Simulation summary

rev-vdW-DF2 gives the loss of one I atom from adsorbed SiH₃I to the Mo(111) surface, leaving SiH₃* and I* (remark: this method missed its lab check; it probably has a faster way to split; no saddle, as the path falls straight to the products; a reactant or product has no intact minimum) an apparent activation energy along the proposed path, relative to the reactant in the gas phase of -2.33 eV.